First-principles data

We ran MACE-MPA-0 (machine-learned potential) on NaCu3O2 (P-3m1) and found that its C11 is 37.25 GPa, its C12 is 31.93 GPa, its C13 is 14.00 GPa, its C33 is 40.08 GPa and its C44 is 5.01 GPa. When Y2CN2O2 (P-3m1) (sheared by +2.25% between the [11-20] and [1-100] axes) is calculated with r2SCAN, the strain energy per atom is 1.086 meV atom⁻¹ and the shear component of the stress tensor is 1.111 GPa.